Computed values

compound  space group  functional  cell volume per atom [Å^3/atom]
Sr2Ir3InGa4  P-4m2  r²SCAN  20
AcVAsO6  P312  r²SCAN+U  13